Simulation summary

formula & space group & method & HSE06-calculated strength of the thermoelastic relaxation at 300 K [parts per thousand] \\
\hline
CN & Pnnm & derived from first-order quasi-harmonic phonons in HSE06 (with r2SCAN's k-mesh correction) & 1.29 \\